{"compound": "HF + AlCl2(PH2)(H2O) reaction yielding PH3 + AlFCl2(H2O) in water", "system": "undissociated molecules at 1 mol/L in pure water, no explicit solvent", "method": "DLPNO-CCSD(T)/CBS//B3LYP-D4 plus ωB97M-V/SMD solvation", "remark": "checked against only a few measurements; the continuum hydrates HF too weakly", "Gibbs free energy of reaction at 25 °C [kJ mol⁻¹]": -141.5}
{"compound": "Si(NH2)2(NHSiH3)2 + H2O2 reaction yielding SiH3(NH2) + Si(NH2)2(OOH)(NHSiH3) in water", "system": "undissociated molecules at 1 mol/L in pure water, no explicit solvent", "method": "ωB97M-V/SMD//B3LYP-D4", "remark": "checked against only a few measurements", "Gibbs free energy of reaction at 25 °C [kJ mol⁻¹]": -24.5, "electronic reaction energy [kJ mol⁻¹]": -15.4}
{"compound": "solution reaction H2O + SiF3(OAl(OH)2(H2O)) → SiF3(OH) + Al(OH)3(H2O) (solvent: water)", "system": "undissociated molecules at 1 mol/L in pure water, no explicit solvent", "method": "LC-ωPBE-D3(BJ)/SMD//B3LYP-D4", "remark": "checked against only a few measurements", "Gibbs free energy of reaction at 25 °C [kJ mol⁻¹]": 29.3}
{"compound": "Br2 + Ge(OH)2(GeH3)2 reaction yielding GeH3Br + GeBr(OH)2(GeH3) in water", "system": "undissociated molecules at 1 mol/L in pure water, no explicit solvent", "method": "ωB97M-V/SMD//B3LYP-D4", "remark": "checked against only a few measurements", "Gibbs free energy of reaction at 25 °C [kJ mol⁻¹]": -253.8, "electronic reaction energy [kJ mol⁻¹]": -254.9}
{"compound": "H2O2 + Se(GeH3)(GeH2OH) reaction yielding H2O + Se(GeH3)(OGeH2OH) in water", "system": "undissociated molecules at 1 mol/L in pure water, no explicit solvent", "method": "LC-ωPBE-D3(BJ)/SMD//B3LYP-D4", "remark": "checked against only a few measurements", "Gibbs free energy of reaction at 25 °C [kJ mol⁻¹]": -184.2}
{"compound": "aqueous reaction HF + H16Ge10 (SMILES [GeH2]1[GeH]2[GeH2][GeH]3[GeH2][GeH]1[GeH2][GeH]([GeH2]2)[GeH2]3) → H17FGe10 (SMILES [F][GeH2][GeH]1[GeH2][GeH]2[GeH2][GeH2][GeH2][GeH]([GeH2]1)[GeH2]2)", "system": "undissociated molecules at 1 mol/L in pure water, no explicit solvent", "method": "ωB97M-V/SMD//B3LYP-D4", "remark": "checked against only a few measurements; the continuum hydrates HF too weakly", "Gibbs free energy of reaction at 25 °C [kJ mol⁻¹]": 14.2, "electronic reaction energy [kJ mol⁻¹]": -15.5}
{"compound": "reaction SiF3(NHCH3) + H3PO4 → CH3(NH2) + SiF3(OP(O)(OH)2) in water", "system": "undissociated molecules at 1 mol/L in pure water, no explicit solvent", "method": "PBE0-D3(BJ)/SMD//B3LYP-D4", "remark": "checked against only a few measurements", "Gibbs free energy of reaction at 25 °C [kJ mol⁻¹]": -12.5}
{"compound": "HF + SiF(OH)2(GeH3) reaction yielding SiF2(OH)2 + GeH4 in water", "system": "undissociated molecules at 1 mol/L in pure water, no explicit solvent", "method": "PBE0-D3(BJ)/SMD//B3LYP-D4", "remark": "checked against only a few measurements; the continuum hydrates HF too weakly", "Gibbs free energy of reaction at 25 °C [kJ mol⁻¹]": -122.9}
{"compound": "HF + Sn(OH)3(OSnF3) reaction yielding SnF4 + Sn(OH)4 in water", "system": "undissociated molecules at 1 mol/L in pure water, no explicit solvent", "method": "DLPNO-CCSD(T)/CBS//B3LYP-D4 plus ωB97M-V/SMD solvation", "remark": "checked against only a few measurements; the continuum hydrates HF too weakly", "Gibbs free energy of reaction at 25 °C [kJ mol⁻¹]": -3.3}
{"compound": "the aqueous reaction CH3C(O)OOH + H16GeOSi9 (SMILES [OH][Ge]12[SiH2][SiH]3[SiH2][SiH]([SiH2][SiH]([SiH2]3)[SiH2]1)[SiH2]2) → CH3COOH + H16GeO2Si9 (SMILES [OH][Ge]12[O][SiH2][SiH]3[SiH2][SiH]([SiH2][SiH]([SiH2]3)[SiH2]1)[SiH2]2)", "system": "undissociated molecules at 1 mol/L in pure water, no explicit solvent", "method": "ωB97M-V/C-PCM//B3LYP-D4", "remark": "checked against only a few measurements", "Gibbs free energy of reaction at 25 °C [kJ mol⁻¹]": -423.4}
{"compound": "HF + SiH3(NH2) reaction yielding SiH2F(NH2) + H2 in water", "system": "undissociated molecules at 1 mol/L in pure water, no explicit solvent", "method": "PBE0-D3(BJ)/SMD//B3LYP-D4", "remark": "checked against only a few measurements; the continuum hydrates HF too weakly", "Gibbs free energy of reaction at 25 °C [kJ mol⁻¹]": -112.2}
{"compound": "Si(OH)2(CH3)2 + HF reaction yielding CH4 + SiF(OH)2(CH3) in water", "system": "undissociated molecules at 1 mol/L in pure water, no explicit solvent", "method": "DLPNO-CCSD(T)/CBS//B3LYP-D4 plus ωB97M-V/SMD solvation", "remark": "checked against only a few measurements; the continuum hydrates HF too weakly", "Gibbs free energy of reaction at 25 °C [kJ mol⁻¹]": -144.4}
{"compound": "HOCl + Si(OH)2(SiH3)2 reaction yielding HCl + Si(OH)2(SiH3)(OSiH3) in water", "system": "undissociated molecules at 1 mol/L in pure water, no explicit solvent", "method": "LC-ωPBE-D3(BJ)/SMD//B3LYP-D4", "remark": "checked against only a few measurements", "Gibbs free energy of reaction at 25 °C [kJ mol⁻¹]": -453.5}
{"compound": "reaction H3PO4 + GeH(OH)(SiH3)2 → H2O + P(O)(OH)2(OGeH(SiH3)2) in water", "system": "undissociated molecules at 1 mol/L in pure water, no explicit solvent", "method": "LC-ωPBE-D3(BJ)/SMD//B3LYP-D4", "remark": "checked against only a few measurements", "Gibbs free energy of reaction at 25 °C [kJ mol⁻¹]": -18.1}
{"compound": "H2O2 + Ti(OH)3(NHTiF3) reaction yielding TiF3(OOH) + Ti(OH)3(NH2) in water", "system": "undissociated molecules at 1 mol/L in pure water, no explicit solvent", "method": "ωB97M-V/C-PCM//B3LYP-D4", "remark": "checked against only a few measurements", "Gibbs free energy of reaction at 25 °C [kJ mol⁻¹]": -76.9}
{"compound": "SiHF2(SiH3) + NH2OH reaction yielding SiF2(ONH2)(SiH3) + H2 in water", "system": "undissociated molecules at 1 mol/L in pure water, no explicit solvent", "method": "LC-ωPBE-D3(BJ)/SMD//B3LYP-D4", "remark": "checked against only a few measurements", "Gibbs free energy of reaction at 25 °C [kJ mol⁻¹]": -72.4}